Task: estimate the LDA result for Ba4SbTe2I (space group I4/mmm) (on the lattice of Ba4SbTe2Br).
Answer: calculated band gap 0.25 eV

Q: What does rVV10 give for Bi3SbSe6 (space group Pm) (remark: doubtful: the gap is so narrow that the bands may be crossed or inverted)?
A: The calculated band gap is 0.05 eV.